Computed values

Calculations on an In atom (bonded to 5 O and 1 H; to 5 O without the defect; 2.30 Å from the defect) at interstitial H (charge -1; as H on metal; nearest metals In at 1.8 Å, In at 2.3 Å, Ga at 3.2 Å, Zn at 3.5 Å and Ga at 3.5 Å) in amorphous InGaZnO4 of low density (5.53 g/cm³) with DFT (r2SCAN) (remark: not checked against measurements; a learned potential made the glass; usually not the lowest form at this charge; without the cell's charged background, about 0.2 eV higher per unit of positive charge; with the core hole its sign may differ) yield an initial-state In 1s binding-energy shift (relative to its element's mean in the defect-free film) of -0.40 eV and an initial-state In 1s binding-energy shift (relative to the same atom without the defect) of -0.33 eV.